Simulation summary

monoclinic ZrTiPd2Sn2 (Pm) by r2SCAN+SOC => valence-band spin-orbit splitting ΔSO 0.11 eV, valence-band spin-splitting energy 0.00 meV, spin-splitting energy ΔE (CB) 0.00 meV, coefficient α of the linear-in-k spin splitting in the conduction band 0.12 eV Å